Simulation summary

r2SCAN meta-GGA gives LuMn₆Sn₆ (#191) a formation energy of -0.16 eV per atom.
r²SCAN+U predicts that Ra2CrNbO6 (P63/mmc) has a formation energy of -3.01 eV per atom.
DFT (PBEsol) gives Ta₄N₅ (#87) a formation energy of -1.26 eV per atom.
r2SCAN meta-GGA predicts that BaW₄O₁₂ (#229) has a formation energy of -2.45 eV per atom.
HSE06 hybrid DFT gives K₂SiP₂ (#72) a formation energy of -0.55 eV per atom.
r2SCAN meta-GGA gives CdInPSe (#160) a formation energy of -0.55 eV per atom.
r2SCAN meta-GGA predicts that A15 Nb₃Rh has a formation energy of -0.32 eV per atom.
r2SCAN meta-GGA predicts that CaCu5-type YCu₅ has a formation energy of -0.20 eV per atom.
r2SCAN meta-GGA gives Sc₄GaS₃ (#166) a formation energy of -1.73 eV per atom.
r2SCAN meta-GGA gives Li₃Ca₂SbO₆ (#12) a formation energy of -2.40 eV per atom.
r²SCANh predicts that LiHgPO4 (P-421m) has a formation energy of -1.96 eV per atom.
r²SCAN+rVV10 gives ordered MoTe₁.₅Se₀.₅ (#156) a formation energy of -0.40 eV per atom.
r²SCAN+rVV10 gives CaPtP (#26) a formation energy of -1.27 eV per atom.
HSE06 hybrid DFT gives ordered Hg₀.₂₅Cd₀.₇₅Te (#121) a formation energy of -0.51 eV per atom.
r2SCAN meta-GGA gives YSc(BO₃)₂ (#148) a formation energy of -3.31 eV per atom.
r²SCAN+rVV10 gives BaAs₂S₄ (#1) a formation energy of -0.83 eV per atom.